Q: What does GGA-PBEsol give for the band of the rock of CH3 bonded to C (2 modes per cell) at the reacting site after the step O-H* + SiMe3(NEt2) → O-SiMe2(NEt2)* + CH4 on a-SiO2 with 4.1 surface OH sites per nm² (1.5 nm² cell) (remark: such values missed their lab check in r2SCAN+rVV10; one small patch, and a learned potential made the glass; the product may have lower forms)?
A: The intensity-weighted centroid of the harmonic frequencies is 1066 cm⁻¹.

Q: What does collision theory for hard spheres 5 Å across give for the abstraction reaction RuF5 + GeH3 → RuF4 + GeH3F in the gas phase (remark: not checked against measurements; no saddle was found, and the real rate may be far lower; one step's saddle wasn't found in DFT)?
A: The common logarithm of an upper bound on the second-order rate coefficient in cm³ molecule⁻¹ s⁻¹ at 100 °C in the infinite-pressure limit is -9.5, the common logarithm of an upper bound on the second-order rate coefficient in cm³ molecule⁻¹ s⁻¹ at 200 °C in the infinite-pressure limit is -9.5, the common logarithm of an upper bound on the second-order rate coefficient in cm³ molecule⁻¹ s⁻¹ at 300 °C in the infinite-pressure limit is -9.4 and the common logarithm of an upper bound on the second-order rate coefficient in cm³ molecule⁻¹ s⁻¹ at 400 °C in the infinite-pressure limit is -9.4.

Task: estimate the LAK on r2SCAN geometries result for an In atom (neighbours O at 2.05, 2.06 and 2.08 Å; nearest metal In at 3.19 Å; 1.56 Å from the defect) with the most spin in its sphere at an O vacancy with one H 3.4 Å away (charge 0; as H on metal; the missing O was bonded to 3 In and 1 Ga; the metals nearest to the vacant site are In at 1.6 Å, Ga at 2.2 Å, In at 2.3 Å, In at 3.3 Å and Ga at 3.6 Å) in a-InGaO (In:Ga = 1:1) (remark: a learned potential made the glass; this form is never the stable one in HSE06).
Answer: integrated s spin density within the atom's PAW sphere 0.114 electrons, p-projected spin density integrated over the atomic PAW sphere 0.101 electrons and on-site d spin population (PAW sphere) 0.003 electrons

Task: estimate the HISS result for interstitial oxygen in amorphous indium gallium zinc oxide (In:Ga:Zn = 5:1:3) (mean over sites) (remark: a learned potential made the glass; not checked against measurements; it may sooner change its charge at most sites; a lower hop is often missed).
Answer: lowest single-hop barrier (charge -2, the spare oxide ion moves on) 1.09 eV and lowest single-hop barrier (charge 0, the O-O bond passes to another pair of O) 1.76 eV

Task: estimate the harmonic transition-state theory on RPBE//rev-vdW-DF2 result for the reaction Ti(N(CH3)2)2Cl2* → Ti(N(CH3)2)Cl2* + N(CH3)2* on Si-terminated C54-TiSi2(111) precovered with 13.9 H per nm² (1.36 nm² cell) (remark: the surface itself rearranges; the layer rearranges into a higher form than its reference, and a lower one may exist; may include a further rebuilding of the surface; getting through the layer probably has a higher barrier; may be too fast, as any rise to the separated fragments isn't counted).
Answer: common logarithm of the reaction probability per surface collision from the gas phase at 300 °C, layer blocking not included -27.0

Task: estimate the r2SCAN-D4//ωB97X-D3(BJ) result for the pre-reactive complex in the gas-phase insertion reaction of WOCl4 with SiHCl to give WO(SiHCl2)Cl3 (singlet) (remark: not checked against measurements).
Answer: enthalpy change from the free reactants at 298 K -76.9 kJ/mol

Q: What does PBEsol ΔSCF on r2SCAN+rVV10 geometries give for a surface O atom (bonded to H and 2 Zn; donating an H bond to O; 0.1 Å above the adsorbate-free surface's top heavy atom) beside the adsorbed product of the step O-H* + Ga(NMe2)3 → O-Ga(NMe2)2* + HNMe2 on hydroxyl-covered wurtzite-type ZnO(0001) bearing 5.6 bridge-bonded OH groups per square nanometer (coverage 0.92 per nm²) (remark: its lab check passed, but had no case like this; the slab has an unscreened polarization field; the slab's own field lowers the top's lines by roughly 0.2 eV against the substrate's; the product may have lower forms; less sure, as electrons probably drifted into a level that the hole pulls down)?
A: The O 1s binding energy (referenced to the vacuum level of the adsorbate-free surface, calibrated to one measured line) is 533.63 eV and the oxygen 1s core-electron binding energy shift (ΔCEBE) from the same level in the substrate is 0.11 eV.

Q: What does rev-vdW-DF2 give for N2 on the (110) surface of molybdenum precovered with 3.6 PF3 species per nm² (1.12 nm² cell) (remark: this method missed its lab check on clean surfaces)?
A: The ΔE_ads (negative for stable adsorption) is -1.55 eV and the change in adsorption energy relative to the clean surface (positive = weaker binding) is 0.05 eV.

Q: What does r²SCAN give for an O atom (bonded to 2 In and 2 Zn at 2.03 to 2.15 Å) in a-In–Ga–Zn–O with cation ratio In:Ga:Zn = 2:1:3 (defect-free, quenched sample 5) (remark: such values missed their lab check; a learned potential made the glass)?
A: The C_Q(¹⁷O) is 2.19 MHz and the EFG asymmetry parameter η is 0.35.

Q: What does harmonic transition-state theory on rev-vdW-DF2 give for the reaction Cu(hfac)(cod)* → Cu(CF3C(O)CC(CF3)O)(cod)* + H* on Al-terminated θ-CuAl2(001) precovered with 21.9 Cu per nm² (1.83 nm² cell, cod: 1,5-cyclooctadiene, hfac: hexafluoroacetylacetonate) (remark: this method missed its lab check on clean surfaces' barriers; the barrier may be far too high, as the path may not begin at the reactant's lowest pose; counts from the reactant's rearranged layer; the top may be too high, as its layer is in a higher form than the reactant's; the layer is metastable; may be too fast, as any rise to the separated fragments isn't counted)?
A: The reactive sticking coefficient at 300 °C (log10) is 0.0.

Task: estimate the r2SCAN on r2SCAN+rVV10 geometries result for the reaction Ge-Se + H2S → Ge-SH + H-Se of one molecule with one Ge-Se bond in GeSe2 with an amorphous structure (at one 2.36 Å bond picked as typical, with the attacked Ge bonded to 4 Se, and the leaving Se to 2 Ge at an angle of 102° to the bond) (remark: not checked against measurements; a learned potential made the glass).
Answer: pre-reaction complex (PRC) formation energy from the free gas molecule and the empty glass host 0.76 eV

Task: estimate the BEEF-vdW on rev-vdW-DF2 geometries result for an ordered monolayer of the phosphonic acid C12H24F3O3P (R-PO(OH)2 → RPO3H* + ½ H2, R = 12,12,12-trifluorododecyl) on bare RuAl(110) (remark: this kind of calculation missed its lab check; r2SCAN+rVV10's magnetism here may be an artefact).
Answer: surface density that minimises the energy per molecule, of the two values 3.19 and 3.99 3.19 molecules/nm²

Q: What does HSE give for the Ga interstitial in cubic calcium fluoride (in the lowest form on its migration path) (remark: depends on the cell's size; not checked against measurements)?
A: The lowest of the three principal elastic dipole components, charge +3, Fermi level pinned to the VBM (positive = lattice dilation) is 13.1 eV, the second-largest principal value of the elastic dipole tensor P_ij at q = +3 with the Fermi level at the valence band edge (positive sign for expansion) is 18.7 eV and the maximum principal elastic dipole, charge +3, E_F − E_VBM = 0 (positive for expansion) is 22.5 eV.

Task: estimate the transition-state theory with Eckart tunneling on PBE0-D3(BJ)//ωB97X-D3(BJ) result for the gas-phase abstraction Pt(MeCp)(CH3)3 + O → Pt(MeCp)(CH2)(CH3)2 + OH (remark: not checked against measurements).
Answer: log10 of the bimolecular rate constant in cm³/(molecule·s) at 100 °C (high-pressure limit) -9.9, log10 of the bimolecular rate constant in cm³/(molecule·s) at 200 °C (high-pressure limit) -10.4, log10 of the bimolecular rate constant in cm³/(molecule·s) at 300 °C (high-pressure limit) -10.7 and log10 of the bimolecular rate constant in cm³/(molecule·s) at 400 °C (high-pressure limit) -10.9

Task: estimate the HSE06 ΔSCF on r2SCAN geometries result for an O atom (of a hydroxyl; neighbours In at 2.15 Å (which has 5 O), In at 2.18 Å (7 O), In at 2.32 Å (5 O); H at 1.006 Å; 1.01 Å from the defect) at interstitial H (charge -1; as a hydroxyl; nearest metals Ga at 2.4 Å, In at 2.5 Å, In at 2.7 Å, In at 2.7 Å and In at 2.8 Å) in amorphous In-Ga oxide (In:Ga = 2:1) (remark: a learned potential made the glass; metals trap two of the electrons, and in HSE06 such forms are almost never as stable as charge +1; without the cell's charged background, about 0.2 eV higher per unit of positive charge).
Answer: XPS chemical shift ΔE_b of the O 1s level relative to its mean in the defect-free film 0.63 eV

Q: What does DD-PBE0 on HSE06 geometries give for C on O's site next to Mg on Hf's site in HfZrO4 (space group Pc) (polar orthorhombic phase, Hf and Zr in alternate (001) planes, charge -1, spin 1/2, on the O site with 2 Hf and 1 Zr at a mean 2.11 Å, about C1 symmetry, nucleus: Zr with 7 O at 2.02 to 2.28 Å and 1 C at 2.54 Å, 2.54 Å from the atom with the most spin) (remark: the isotropic part is numerically unsure by about 3 MHz; the isotropic part lacks core polarization)?
A: The a_iso(⁹¹Zr) is 8.86 MHz.